Computed values

- triclinic C<sub>26</sub>H<sub>28</sub>Cl<sub>2</sub>CuN<sub>4</sub>Se<sub>4</sub> [P-1, No. 2]: r2SCAN+rVV10 electron DOS mass m<sub>de</sub> 11 m_e, N<sub>C</sub> (300 K) 9.6e+20 per cm³, E(next same-spin CB) − E(lowest CB) 1.13 eV, effective mass of a hole (m*<sub>h</sub>) 16 m_e, hole DOS effective mass 9.2 m_e, effective DOS N<sub>v</sub> (T = 300 K) 7e+20 per cm³
- orthorhombic RbVCl<sub>5</sub> [Imm2, No. 44]: r2SCAN+U+rVV10 electron occupation of the 4p subshell per rubidium atom 6.0, barycentre of the filled part of the Rb 4p band referenced to the valence band edge E<sub>v</sub> -9.56 eV, electron occupation of the 3d subshell per vanadium atom 3.4, barycentre of the filled part of the V 3d band referenced to the valence band edge E<sub>v</sub> -2.91 eV, electron occupation of the 3p subshell per chlorine atom 5.4, barycentre of the filled part of the Cl 3p band referenced to the valence band edge E<sub>v</sub> -2.28 eV
- tetragonal Y<sub>2</sub>Rh<sub>3</sub>GaSi<sub>4</sub> [P-4m2, No. 115]: r2SCAN dip position in the reflection spectrum 550 nm, reflectance at the dip 40 %
- C13H14O3S [P-1]: r2SCAN+rVV10 shifted to the HSE06 gap real part of the refractive index at 589 nm with the electric field 47° off the a axis 1.60, refractive index at 589 nm at 44° to the c axis 1.82, real part of the refractive index at 589 nm with the electric field 43° off the a axis 1.95
- Ce3TaO6Br3 [P63/m]: r2SCAN+U Ce 5d partial density of states at the Fermi level per eV per Ce atom 0.023, Ce 4f partial density of states at the Fermi level per eV per Ce atom 4.44, Ta 5d partial density of states at the Fermi level per eV per Ta atom 0.028, O 2p partial density of states at the Fermi level per eV per O atom 0.038, Br 4p partial density of states at the Fermi level per eV per Br atom 0.053
- rhombohedral PdCr<sub>3</sub>S<sub>6</sub> [R-3, No. 148]: r2SCAN magnetisation μ<sub>0M</sub> 0.14 T, spin polarisation at the Fermi level -83 %
- monoclinic MgV<sub>3</sub>I<sub>8</sub> [C2/m, No. 12]: r2SCAN+U+rVV10 hole mass 4° off the bc-plane normal 7.9 m_e, hole effective mass along the b axis 9.4 m_e, hole effective mass at 4° from the c axis 16 m_e
- triclinic Cr(SO<sub>4</sub>)F [P-1, No. 2]: r2SCAN+U electron effective mass 3.30 m_e